Calculated properties

crystal	symmetry	case	theory	remark	result
Al7InN8	Cm, No. 8	Ni on the Al site (Ni_Al), an ordered alloy, on the 2a site with 4 N neighbours at a mean 1.91 Å	hybrid DFT (HSE06)	this method missed its lab check on levels	PL FWHM (300 K, electron capture, initial charge 0) 0.57 eV
hexagonal germania	-	Ti interstitial defect (Ti_i)	hybrid DFT (HSE06)	a lower state may be missing; this method missed its lab check on levels	FWHM at 300 K of the luminescence from hole capture by a centre of charge +1 0.74 eV
hexagonal gallium nitride	-	Cu interstitial defect (Cu_i)	DD-RSH-CAM	not converged with the cell's size; a lower state may be missing; this method missed its lab check on levels	PL FWHM (300 K, electron capture, initial charge +2) 0.57 eV
cubic aluminum arsenide	-	Ir on the Al site (Ir_Al)	hybrid DFT (HSE06)	-	PL FWHM (300 K, electron capture, initial charge +1) 0.29 eV
disilicon dinitride oxide	Cmc21, No. 36	Au on the Si site (Au_Si)	DD-RSH-CAM	-	FWHM at 300 K of the luminescence from hole capture by a centre of charge -2 0.64 eV
cubic SrTiO3	Pm-3m	Y on Ti's site	hybrid DFT (HSE06)	not checked against measurements	PL FWHM (300 K, electron capture, initial charge 0) 0.74 eV
hafnia	P42/nmc, No. 137	Ni interstitial defect (Ni_i)	DD-RSH-CAM	a lower state may be missing; this method missed its lab check on levels	FWHM at 300 K of the luminescence from hole capture by a centre of charge +1 0.78 eV
BN	F-43m	interstitial Al	hybrid DFT (HSE06)	a lower state may be missing; the guest may have taken a host atom's site; this method missed its lab check on levels	FWHM at 300 K of the luminescence from hole capture by a centre of charge 0 0.84 eV
zinc-blende GeSi	-	Gd on the Si site (Gd_Si)	hybrid DFT (HSE06)	not converged with the cell's size; a charge may not be stable; not checked against measurements	PL FWHM (300 K, electron capture, initial charge 0) 0.30 eV
indium gallium zinc oxide	R3m, No. 160	vanadium on the Ga site	DD-RSH-CAM	this method missed its lab check on levels	FWHM at 300 K of the luminescence from hole capture by a centre of charge 0 0.78 eV
B-tantala	C2/c, No. 15	Sb on the Ta site (Sb_Ta)	DD-RSH-CAM	-	PL FWHM (300 K, electron capture, initial charge +1) 0.79 eV
HZO	P21, No. 4	N on the O site (N_O), an ordered alloy, on the 2a site with 2 Zr + 1 Hf + 1 O neighbours at a mean 2.21 Å	hybrid DFT (HSE06)	not checked against measurements	PL FWHM (300 K, electron capture, initial charge 0) 0.68 eV
cubic Y2O3	Ia-3	interstitial Mo	DD-RSH-CAM	a lower state may be missing; this method missed its lab check on levels	FWHM at 300 K of the luminescence from hole capture by a centre of charge +2 0.66 eV
zinc-blende ZnSe	F-43m, No. 216	As on the Se site (As_Se)	DD-RSH-CAM	a lower state may be missing; this method missed its lab check on levels	PL FWHM (300 K, electron capture, initial charge 0) 0.37 eV
rutile titanium dioxide	P42/mnm, No. 136	Cu on the Ti site (Cu_Ti)	DD-RSH-CAM	this method missed its lab check on levels	PL FWHM (300 K, electron capture, initial charge -1) 0.71 eV
rutile MgF2	P42/mnm	interstitial Cu	DD-RSH-CAM	a lower state may be missing; this method missed its lab check on levels	FWHM at 300 K of the luminescence from hole capture by a centre of charge +1 0.95 eV
2H-tungsten diselenide	-	Re on the W site (Re_W)	hybrid DFT (HSE06)	-	FWHM at 300 K of the luminescence from hole capture by a centre of charge 0 0.28 eV
alpha-silicon nitride	-	Ti interstitial defect (Ti_i)	DD-RSH-CAM	a lower state may be missing; this method missed its lab check on levels	FWHM at 300 K of the luminescence from hole capture by a centre of charge +1 0.58 eV
3R-molybdenum disulphide	R3m, No. 160	C on the S site (C_S), on the 3a site with 3 Mo neighbours at a mean 2.40 Å	hybrid DFT (HSE06)	-	PL FWHM (300 K, electron capture, initial charge 0) 0.27 eV
monoclinic zirconium dioxide	-	Co interstitial defect (Co_i)	DD-RSH-CAM	a lower state may be missing; this method missed its lab check on levels	FWHM at 300 K of the luminescence from hole capture by a centre of charge +1 0.67 eV
zinc-blende AlP	F-43m	O on P's site	hybrid DFT (HSE06)	this method missed its lab check on levels	FWHM at 300 K of the luminescence from hole capture by a centre of charge 0 0.40 eV
wurtzite aluminum nitride	P63mc, No. 186	Pb on the Al site (Pb_Al)	hybrid DFT (HSE06)	a charge may not be stable; this method missed its lab check on levels	FWHM at 300 K of the luminescence from hole capture by a centre of charge 0 0.64 eV
tetragonal perovskite BTO	-	Sn on the Ba site (Sn_Ba)	DD-RSH-CAM	the perfect host is probably unstable at 0 K	FWHM at 300 K of the luminescence from hole capture by a centre of charge 0 0.66 eV
ZrSiO4	I41/amd	Ir on Zr's site	DD-RSH-CAM	-	PL FWHM (300 K, electron capture, initial charge 0) 0.71 eV
C	Fd-3m	interstitial B	hybrid DFT (HSE06)	a lower state may be missing; the guest may have taken a host atom's site; this method missed its lab check on levels	PL FWHM (300 K, electron capture, initial charge 0) 0.43 eV
2H-tungsten disulfide	-	Mn on the W site (Mn_W)	DD-RSH-CAM	this method missed its lab check on levels	PL FWHM (300 K, electron capture, initial charge 0) 0.21 eV
YAG garnet	-	As on the O site (As_O)	hybrid DFT (HSE06)	not checked against measurements	FWHM at 300 K of the luminescence from hole capture by a centre of charge -1 0.68 eV
Al7ScN8	Cm, No. 8	Ta on the Sc site (Ta_Sc), an ordered alloy	DD-RSH-CAM	-	FWHM at 300 K of the luminescence from hole capture by a centre of charge +1 0.68 eV
GaAl7N8	Cm	Be on Ga's site, an ordered alloy	DD-RSH-CAM	this method missed its lab check on levels	PL FWHM (300 K, electron capture, initial charge 0) 0.73 eV
wurtzite ZnO	P63mc	N on O's site	hybrid DFT (HSE06)	not checked against measurements	FWHM at 300 K of the luminescence from hole capture by a centre of charge -1 0.49 eV
CuAu-I AlGaAs2	-	Pb on the Ga site (Pb_Ga), an ordered alloy	hybrid DFT (HSE06)	this method missed its lab check on levels	FWHM at 300 K of the luminescence from hole capture by a centre of charge 0 0.25 eV
wurtzite cadmium sulphide	-	N on the S site (N_S)	DD-RSH-CAM	this method missed its lab check on levels	PL FWHM (300 K, electron capture, initial charge 0) 0.51 eV